Calculated properties

Compound, Functional, Remark, Magnetic moment [μB/atom]
cubic PuAl₃, HISS, not the ground state, 1.23